DFT results

Task: estimate the HSE result for a (0 0 1)-oriented surface of ZnO (zinc oxide) (space group No. 62) (13.0 Å slab).
Answer: surface energy 0.61 J/m^2

Q: What does HSE give for the (010) surface of SrHOI (space group Pnma) (6.3 Å film)?
A: The surface energy is 0.45 J/m^2.

Task: estimate the SevenNet-0 (machine-learned potential) result for InAg5Sr(1 0 0) (space group No. 119) (10.8 Å slab).
Answer: surface energy 0.66 J/m^2

Task: estimate the PET-MAD-S 1.6 (machine-learned potential) result for Al2Ru3B2(1 0 0) (space group No. 65) (6.0 Å slab).
Answer: surface energy 2.64 J/m^2

Task: estimate the MACE-MPA-0 (machine-learned potential) result for the (100) surface of Nb8V2Mo (space group C2/m) (15.1 Å film).
Answer: surface energy 2.27 J/m^2

Task: estimate the r²SCAN result for Sc2N(0 0 1) (space group No. 141) (9.5 Å slab).
Answer: surface energy 1.32 J/m^2

Q: What does MACE-MPA-0 (machine-learned potential) give for Cu4Ni4Pt(1 0 0) (space group No. 139) (7.6 Å slab)?
A: The surface energy is 1.97 J/m^2.

Q: What does r²SCAN+D3(BJ) give for the (110) surface of Mg3ZnAl (space group C2/m) (8.4 Å film)?
A: The surface energy is 0.96 J/m^2.

Q: What does r²SCAN give for Ir3ZrMg2(0 1 0) (space group No. 65) (6.7 Å slab)?
A: The surface energy is 2.28 J/m^2.

Q: What does r²SCAN give for the (110) surface of TaRuFeAl (space group F-43m) (12.7 Å film) (remark: doubtful: the cells may be in different spin or electronic states, so their differences needn't come from the stated change)?
A: The surface energy is 3.04 J/m^2.

Task: estimate the GGA-PBEsol result for NiPd2Co(11-20) (space group No. 160) (4.0 Å slab).
Answer: surface energy 2.14 J/m^2

Task: estimate the PET-OMat-S (machine-learned potential) result for a (0 0 1)-oriented surface of MnB (manganese monoboride) (space group No. 63) (4.4 Å slab).
Answer: surface energy 3.16 J/m^2

Q: What does MEAM (force field) give for the (110) surface of NiCu3 (space group P4/mmm) (8.8 Å film)?
A: The surface energy is 1.47 J/m^2.

Q: What does r²SCAN give for Pd3Zr(1 0 0) (space group No. 139) (4.0 Å slab)?
A: The surface energy is 1.99 J/m^2.

Task: estimate the PET-OMat-S (machine-learned potential) result for Y2Se2Te(0 1 0) (space group No. 71) (8.4 Å slab).
Answer: surface energy 0.31 J/m^2

Q: What does DFT-LDA give for the (001) surface of TiVGe (space group I4/mmm) (20.8 Å film) (remark: doubtful: it includes the strain energy of another functional's geometry)?
A: The surface energy is 1.80 J/m^2.

Task: estimate the HSE result for PtLaGe3(1 0 0) (space group No. 10) (17.0 Å slab) (remark: doubtful: it includes the strain energy of another functional's geometry).
Answer: surface energy 1.08 J/m^2

Task: estimate the DFT-LDA result for the (110) surface of CaY2Pd (space group P4/mmm) (10.0 Å film) (remark: doubtful: it includes the strain energy of another functional's geometry).
Answer: surface energy 0.87 J/m^2

Q: What does r²SCAN give for Mn3P(1 1 0) (space group No. 82) (12.4 Å slab) (remark: doubtful)?
A: The surface energy is 1.39 J/m^2.

Q: What does r²SCAN give for a (10-10)-oriented surface of In3SbTe2 (IST) (space group No. 164) (14.9 Å slab)?
A: The surface energy is 0.42 J/m^2.

Task: estimate the HSE result for In2Co(1 0 0) (space group No. 70) (6.4 Å slab) (remark: doubtful: it includes the strain energy of another functional's geometry).
Answer: surface energy -0.05 J/m^2

Task: estimate the HSE result for the (11-20) surface of EuAuAs (space group P63/mmc) (6.6 Å film) (remark: doubtful: it includes the strain energy of another functional's geometry).
Answer: surface energy 0.90 J/m^2

Task: estimate the HSE result for MoNbSi(0 0 1) (space group No. 62) (12.0 Å slab) (remark: doubtful: it includes the strain energy of another functional's geometry).
Answer: surface energy 2.66 J/m^2

Task: estimate the mBEEF result for a (1 1 0)-oriented surface of Cu2O3 (copper(III) oxide) (space group No. 43) (11.2 Å slab) (remark: doubtful: it includes the strain energy of another functional's geometry).
Answer: surface energy 1.28 J/m^2

Q: What does r²SCAN+SOC give for the (11-20) surface of InAsF6 (space group R-3) (7.6 Å film) (remark: doubtful: it includes the strain energy of another functional's geometry)?
A: The surface energy is 0.09 J/m^2.

Task: estimate the HSE12s result for CdPb4S5(0 1 0) (space group No. 71) (11.7 Å slab) (remark: doubtful: it includes the strain energy of another functional's geometry).
Answer: surface energy 0.11 J/m^2

Q: What does HSE give for Sn4CoFe(1 0 0) (space group No. 97) (6.3 Å slab) (remark: doubtful: it includes the strain energy of another functional's geometry)?
A: The surface energy is 0.86 J/m^2.

Q: What does GGA-PBEsol give for CrRbI3(1 0 0) (space group No. 12) (13.6 Å slab)?
A: The surface energy is 0.08 J/m^2.

Task: estimate the AM05 result for VMo2O6(0 0 1) (space group No. 136) (8.3 Å slab) (remark: doubtful: it includes the strain energy of another functional's geometry).
Answer: surface energy 1.42 J/m^2

Q: What does MACE-MPA-0 (machine-learned potential) give for the (110) surface of TiVMoCo (space group F-43m) (10.5 Å film)?
A: The surface energy is 2.37 J/m^2.

Q: What does r²SCAN give for Al2CuAgTe4(1 0 0) (space group No. 121) (9.1 Å slab)?
A: The surface energy is 0.79 J/m^2.

Task: estimate the HSE result for CrV4(10-11) (space group No. 166) (6.9 Å slab) (remark: doubtful: it includes the strain energy of another functional's geometry).
Answer: surface energy 2.99 J/m^2